Calculated properties

Crystal & Symmetry & Case & Functional & Remark & Result \\
\hline
monoclinic SrSn(PO4)2 & C2/c, No. 15 & O monovacancy (V_O), on the 8f position with (x, y, z) = (0.05, 0.28, 0.1) & HSE06 & further charges may be stable & transition level above valence band (+2/0) 3.00 eV; transition level below conduction band (+2/0) 2.82 eV \\
YBiO4 & P2/c & interstitial H & HSE06 & - & transition level above valence band (+1/0) 2.15 eV; transition level below conduction band (+1/0) 0.01 eV \\
c-boron nitride & - & C-C pair (C_N–C_B) & HSE06 & at or just beyond a band edge in HSE06 & transition level above valence band (0/-2) 5.92 eV; transition level below conduction band (0/-2) -0.13 eV \\
triclinic C21H14BrClN2 & P-1, No. 2 & Se substitutional on Cl (Se_Cl) & HSE06 & - & transition level above valence band (+1/0) 0.02 eV; transition level below conduction band (+1/0) 4.00 eV; transition level above valence band (0/-1) 2.34 eV; transition level below conduction band (0/-1) 1.67 eV \\
baddeleyite-type hafnium dioxide & - & Zr-W pair (Zr_Hf–W_Hf) & PBE0 & some electrons of W_Hf–Zr_Hf(-3) may be the host's own & transition level above valence band (-1/-3) 5.70 eV \\
rhombohedral Ba3ZnPtO6 & R-3c, No. 167 & Pt monovacancy (V_Pt) & HSE06 & - & transition level above valence band (-2/-3) 1.07 eV; transition level below conduction band (-2/-3) 3.24 eV; transition level above valence band (-3/-4) 1.38 eV; transition level below conduction band (-3/-4) 2.93 eV \\
rhombohedral RbSmO2 & R-3m, No. 166 & native Sm interstitial (Sm_i) & HSE06 & further charges may be stable; 4f levels left out & transition level above valence band (+3/+2) 4.01 eV; transition level below conduction band (+3/+2) 0.92 eV; transition level above valence band (+2/+1) 4.28 eV; transition level below conduction band (+2/+1) 0.65 eV \\
monoclinic niobium trisulphide & P21/c, No. 14 & O substitutional on S (O_S), Wyckoff position 4e at (0.38, 0.16, 0.59) & HSE06 & - & transition level above valence band (+1/0) 0.27 eV; transition level below conduction band (+1/0) 0.83 eV; transition level above valence band (0/-1) 0.90 eV; transition level below conduction band (0/-1) 0.19 eV \\
rhombohedral La6MoO12 & R-3, No. 148 & Zr substitutional on La (Zr_La) & r²SCAN with HSE06 band edges & further charges may be stable & transition level above valence band (+1/0) 2.70 eV; transition level below conduction band (+1/0) 1.02 eV \\
α-aluminium oxide & R-3c, No. 167 & vacancy-Zn pair (V_Al–Zn_Al) & HSE06 & Zn_Al–v_Al(-4) may not be converged; Zn_Al–v_Al can rearrange into a lower defect & transition level above valence band (-3/-4) 2.62 eV; transition level below conduction band (-3/-4) 5.48 eV \\
orthorhombic Ca3AlP3 & Pnma, No. 62 & H interstitial defect (H_i) & r²SCAN with HSE06 band edges & - & transition level above valence band (+1/-1) 1.13 eV; transition level below conduction band (+1/-1) 0.43 eV \\
C-type yttrium(III) oxide & - & vacancy-Ge pair (V_O–Ge_Y) & HSE06 & - & transition level above valence band (-2/-3) 5.04 eV; transition level below conduction band (-2/-3) 0.62 eV \\
InAlO3 & P63/mmc & N on O's site, site 4f at 1/3 2/3 0.09 & r²SCAN with HSE06 band edges & - & transition level above valence band (+2/+1) 0.87 eV; transition level below conduction band (+2/+1) 3.18 eV; transition level above valence band (+1/0) 1.14 eV; transition level below conduction band (+1/0) 2.91 eV; transition level above valence band (0/-1) 1.92 eV; transition level below conduction band (0/-1) 2.14 eV \\
hexagonal La3CuSnSe7 & P63, No. 173 & La monovacancy (V_La) & r²SCAN+rVV10 with HSE06 band edges & - & transition level above valence band (-2/-3) 1.10 eV; transition level below conduction band (-2/-3) 1.08 eV \\
tetragonal Y4Si2O7S3 & I41/amd, No. 141 & O monovacancy (V_O), 32i Wyckoff site with reduced coordinates (0.12, 0.11, 0.04) & r²SCAN with HSE06 band edges & further charges may be stable & transition level above valence band (+2/0) 1.52 eV; transition level below conduction band (+2/0) 2.01 eV \\
huntite-type yttrium aluminum borate & - & B monovacancy (V_B), Wyckoff position 9e at (0.56, 0, 0.5) & r²SCAN with HSE06 band edges & further charges may be stable & transition level above valence band (+2/+1) 0.91 eV; transition level below conduction band (+2/+1) 6.46 eV; transition level above valence band (+1/-1) 2.32 eV; transition level below conduction band (+1/-1) 5.05 eV; transition level above valence band (-1/-2) 3.47 eV; transition level below conduction band (-1/-2) 3.90 eV \\